DFT results

1. 4H-SiC, F_{C}–Si_{C} complex, 4H polytype, charge -1, on the C site with 4 Si at 1.89 Å: r2SCAN (remark: such values missed their lab check; the frozen core may make Si's shifts 10 to 20% too large) initial-state Si 2p BE shift vs. pristine bulk (one atom, 1.5 Å from defect center) -2.85 eV, initial-state Si 2p BE shift vs. pristine bulk (one atom, 1.8 Å from defect center) -1.39 eV, initial-state Si 2p ΔBE referenced to the defect-free host (1 atom, distance to defect center 2.4 Å, algebraic minimum over 2 nonequivalent sites at that distance) -0.75 eV, initial-state Si 2p core-level shift (CLS, binding-energy scale) from pristine bulk for one atom in the shell 2.4 Å from the defect center, higher in value of the shell's 2 site classes 0.20 eV, initial-state Si 2p BE shift vs. pristine bulk (one atom, 2.5 Å from defect center) -1.02 eV, initial-state Si 2p BE shift vs. pristine bulk (one atom, 2.8 Å from defect center) -0.96 eV
2. β-Si3N4 (P63/m, hexagonal), Ge_{Si}–Ge_{Si} complex, charge -2: r2SCAN (remark: such values missed their lab check) initial-state Si 2p core-level shift (CLS, binding-energy scale) from pristine bulk for one atom in the shell 2.6 Å from the defect center, higher in value of the shell's 2 site classes -1.20 eV, initial-state N 1s BE shift vs. pristine bulk (one atom, 3.1 Å from defect center) -0.81 eV, initial-state N 1s BE shift vs. pristine bulk (one atom, 3.2 Å from defect center) -0.85 eV, initial-state Si 2p ΔBE referenced to the defect-free host (1 atom, distance to defect center 3.5 Å, algebraic minimum over 2 nonequivalent sites at that distance) -1.83 eV, initial-state ΔEB(Si 2p) w.r.t. perfect crystal (avg. of 2 atoms at r = 3.5 Å from defect center, higher-valued of 2 site types at this r) -1.16 eV, initial-state N 1s BE shift vs. pristine bulk (one atom, 3.6 Å from defect center) -0.77 eV